compound	space group	system	theory	remark	result
asymmetric 61.9° grain boundary (1 -5 5)/(-7 -1 1) (Σ17) in CsCl-type OsAl	-	-	LAK + Landauer transport	the same calculation in r2SCAN missed its lab check on pure metals' clean boundaries; a form of nearly equal energy has another resistance	resistance-area product 2.05 fΩ m²; mean electron reflectance with the (1 -5 5) grain as the incident side 73.6 %; mean electron reflectance with the (-7 -1 1) grain as the incident side 71.9 %; G/A (Landauer) 0.3552 ×10¹⁵ S/m²
alpha-aluminum oxide	-	Br substituting for O (BrO), charge state +1, free-carrier scattering neglected, directionally averaged	PBEsol (partly with r²SCAN force constants) + T-matrix and Boltzmann transport	the same calculation in r2SCAN missed its lab check on dopants that give free carriers; the defect's scattering is probably a little low	lattice thermal conductivity κL (300 K, 1e17 defects/cm³) 36.4 W/(m K); κ_lat(300 K) at a defect concentration of 1×10¹⁸ cm⁻³ 36.3 W/(m K); phonon contribution to the thermal conductivity at 300 K with 1 × 10¹⁹ defects per cm³ 34.8 W/(m K); κL at 300 K with 1 × 10²⁰ defects/cm³ 26.7 W/(m K); phononic thermal conductivity at 300 K with 1 × 10²¹ defects per cubic centimetre 13.4 W/(m K)
amorphous InGaZnO4 (cooled at 270 K/ps)	-	In atom (bonded to 6 O; 4.00 Å from the defect) at interstitial H (charge -1; as a hydroxyl; nearest metals Ga at 2.4 Å, In at 2.5 Å, Zn at 2.6 Å, In at 2.7 Å and Zn at 2.7 Å)	r2SCAN meta-GGA	not checked against measurements; a learned potential made the glass; it may ionize in a larger cell; metals trap two of the electrons, and in HSE06 such forms are almost never as stable as charge +1; includes a lasting rearrangement of the glass; without the cell's charged background, about 0.2 eV higher per unit of positive charge; with the core hole its sign may differ	In 1s XPS binding energy shift (initial-state approximation) referenced to the mean of all In sites in the defect-free film -0.50 eV; defect-induced initial-state shift in the In 1s binding energy of the same atom 0.07 eV
gas-phase reaction TaF4(NHtBu) → TaF4 + NHtBu	-	-	a collision-limit estimate on PBE0-D3(BJ)	not checked against measurements	log10 of an upper bound on the high-pressure rate constant in s⁻¹ at 200 °C -21.2; log10 of an upper bound on the high-pressure rate constant in s⁻¹ at 300 °C -14.0; log10 of an upper bound on the high-pressure rate constant in s⁻¹ at 400 °C -8.9
initially clean bixbyite In2O3(111) with 3.4 O atoms per nm² each replaced by 2 Cl	-	reaction O(surface) + Cl2(g) → 2 Cl(surface) + 1/2 O2(g), surface area of 1.78 nm² per cell	r²SCAN+rVV10	not checked against measurements; a rebuilt layer, which a real surface needn't reach	mean energy of reaction for building up this coverage from zero -1.83 eV
MoCl5 adsorbed on the (110) facet of Mo5Si3 with Si as the terminating layer	-	-	RPBE//rev-vdW-DF2	the same calculation in rev-vdW-DF2 missed its lab check	adsorption energy, with more negative values meaning stronger binding -1.95 eV; energy of formation from Mo(s), HCl(g) and H2(g) -2.44 eV
LuSi	Cmcm	randomly placed Lu vacancies, 6.2 per 100 lattice sites, or 12% of the Lu sites	DFT (PBEsol)	-	root mean square deviation (RMSD) of atomic positions from the lattice sites 0.05 Å; largest principal strain against the perfect crystal at equal volume (in any cell, uncertain by up to 2 points) 0.4 %
HfO2:Ca (Pca2₁, 3.12% cation-site substitution, 1.56% of O sites vacant for charge balance)	-	(001)-oriented film at -2% biaxial strain, single Hf31CaO63 special quasirandom structure, lowest unconstrained polarization-switching path found for 32 formula units	HSE06 on r²SCAN+rVV10 geometries	not checked against measurements	polarisation switching barrier 31.8 meV per formula unit
4-layer stack of InSe in AbbA BccB CaaC AbbA stacking	-	stacking order: bottom → top, anions: uppercase, doping: symmetric dual gate, carrier temperature: 300 K, geometry: fixed	rev-vdW-DF2 with spin-orbit coupling	not checked against measurements	fraction of carriers in layer 3 from the bottom at a hole density of 1×10¹³ cm⁻² 0.33; fraction of carriers in layer 4 from the bottom at a hole density of 1×10¹³ cm⁻² 0.18; fraction of carriers in layer 1 from the bottom at a hole density of 0.3×10¹³ cm⁻² 0.16; fraction of carriers in layer 2 from the bottom at a hole density of 0.3×10¹³ cm⁻² 0.33; fraction of carriers in layer 3 from the bottom at a hole density of 0.3×10¹³ cm⁻² 0.34; fraction of carriers in layer 4 from the bottom at a hole density of 0.3×10¹³ cm⁻² 0.17
XeF2 on unpassivated C54-TiSi2(001)	-	coverage 0.64 per nm², reacted: split into Xe (on Ti) and 2 × F (on Ti), 2 Xe-F bonds opened	r²SCAN+rVV10	the thin slab distorts; the surface is metastable, as it has a lower form	shortest bond length between an Xe atom of the adsorbate and an Ti atom of the surface 3.09 Å; shortest bond length between an F atom of the adsorbate and an Ti atom of the surface 1.79 Å
gas-phase reaction Fe(C6H6)(C4H6) → Fe(C4H6) + C6H6	-	C4H6: butadiene	a collision-limit estimate on CCSD(T)//PBE0-D3(BJ)	not checked against measurements; a large T1 diagnostic; the program warned about an electronic state	log10 of an upper bound on the high-pressure rate constant in s⁻¹ at 200 °C -10.6; log10 of an upper bound on the high-pressure rate constant in s⁻¹ at 300 °C -5.2; log10 of an upper bound on the high-pressure rate constant in s⁻¹ at 400 °C -1.4
α-quartz SiO2(0001) with 9.7 geminal silanols per nm², after replacing 0.7 OH per nm² by Cl	-	reaction OH(surface) + HCl(g) → Cl(surface) + H2O(g), 1.44 nm² cell	RPBE//r²SCAN+rVV10	not checked against measurements	mean energy of reaction for building up this coverage from zero 0.48 eV
hydrogenated amorphous silicon carbon nitride (SiCN:H) with 39 at.% H (model composition Si36N22C28H54)	-	reaction Si-H + CH3OH → Si-OCH3 + H2 of one molecule with one Si-H bond, one representative scissile bond of 1.49 Å, first coordination shells: 2 H and 2 C around the attacked Si, 1 Si around the leaving H	PBE0-D3(BJ) on r²SCAN+rVV10 geometries	not checked against measurements; the glass is a bond-switching model	energy of the molecular precursor state relative to the gas-phase molecule plus the empty glass -0.52 eV
amorphous In-Ga-O with In:Ga = 3:1	-	O atom (bonded to 4 In; 1.68 Å from the defect) at interstitial H (charge -1; as a hydroxyl; nearest metals In at 2.7 Å, In at 2.7 Å, In at 2.7 Å, In at 2.8 Å and In at 2.9 Å)	HSE06 on r²SCAN geometries	such values missed their lab check; a learned potential made the glass; it may ionize in a larger cell; metals trap two of the electrons, and in HSE06 such forms are almost never as stable as charge +1	¹⁷O quadrupole coupling constant (C_Q) 2.87 MHz
bare Ir(111) slab	-	Pt atom (in C9H15Pt; bonded to 8 C) of the adsorbed product of the step Pt(MeCp)Me3 → C9H15Pt* + H* (Pt(MeCp)Me3 dissociates at a C-H bond of the ring's methyl), adsorbate coverage of 0.98 per nm²	r²SCAN on r²SCAN+rVV10 geometries	the product may have lower forms; a charge-transfer final state, so the main line may lie higher	Bader charge of Pt with the core hole (hole charge included) 0.43 e; screening electrons gained by the adsorbate with the core hole (Bader count, which overstates charge transfer) 0.92
interstitial S inside the layer in free-standing monolayer MoS2 (2H) under 2% biaxial tension	-	-	dielectric-dependent range-separated hybrid r²SCAN	the same atoms are lower as another defect; such values missed their lab check	(+1/0) level relative to the valence band maximum 0.71 eV; donor ionization energy (+1/0) 1.53 eV; charge-state transition energy E(+1/0) on the absolute vacuum scale -5.80 eV
CH2CHCHC* → CHCHCHC* + H* on Si-terminated TiSi(210) (b < c < a)	-	-	rev-vdW-DF2	this method missed its lab check	forward barrier Ea,fwd, referenced to the adsorbed reactant 0.71 eV
free-standing monolayer 2H-WSe2	-	-	dielectric-dependent range-separated hybrid r²SCAN	such values missed their lab check	E_VBM vs. vacuum -5.77 eV
non-crystalline In–Ga–Zn oxide with [In]:[Ga]:[Zn] = 1:1:4	-	O atom (bonded to 3 In and 1 Zn; 2.76 Å from the defect) at an O vacancy holding one H (charge +1; as H on metal; the missing O was bonded to 1 In and 3 Zn; nearest metals Zn at 1.7 Å, Zn at 1.9 Å, In at 2.2 Å, Zn at 2.5 Å and Ga at 3.6 Å)	HSE06 on r²SCAN geometries	such values missed their lab check; a learned potential made the glass	¹⁷O quadrupole coupling constant (C_Q) -3.05 MHz
H-terminated Si(100)-(2×1) (one H per dimer atom)	-	band of the bend of SiH bonded to Ru and three Si (the higher in wavenumber of 2 such; one mode per cell) at the reacting site after the step Si-H* + RuCp2 → Si-Ru(C5H5)* + CpH, in-plane cell area of 1.2 nm²	r²SCAN+rVV10	not checked against measurements; this method's intensities are noisy on Si and Ge, and weak ones by twofold or more; the product may have lower forms	integrated IR absorption intensity per cell, polarised along the surface normal 15 km/mol
amorphous In-Ga-Zn oxide (In:Ga:Zn = 5:1:3)	-	Ga atom (bonded to 5 O; 2.60 Å from the defect) at an O vacancy (charge 0; the missing O was bonded to 3 In and 1 Ga; nearest metals In at 2.0 Å, In at 2.1 Å, In at 2.3 Å, Ga at 2.6 Å and In at 3.5 Å)	r2SCAN meta-GGA	such values missed their lab check; a learned potential made the glass; it may ionize in a larger cell	⁷¹Ga C_Q 24.1 MHz; η (EFG) 0.71
gas-phase reaction Mo(CO)5 + SiF(OH)(OSiH3)2 → MoH(OSiF(OSiH3)2)(CO)5	-	second reactant: a molecular model of a silanol beside a fluoride; surface modeled: silica	ωB97X-D3(BJ)	the product's new H bridges the metal and a ligand's carbon	Hirshfeld charge of the molybdenum atom in the product 0.35 e
zinc-blende InAs	F-43m	Zr on In's site, charge +1	DFT (PBEsol)	the host's gap nearly or wholly closes in this functional	stretching force constant between zirconium and each of its 4 nearest arsenic atoms 6.9 eV/Å²
non-crystalline In–Ga–Zn oxide with [In]:[Ga]:[Zn] = 4:2:3	-	In atom (bonded to 5 O at 2.08 to 2.17 Å), no defects, quench #2	r2SCAN meta-GGA	such values missed their lab check, which had only other elements; a learned potential made the glass	quadrupole coupling constant C_Q of ¹¹⁵In 277 MHz; η (EFG) 0.48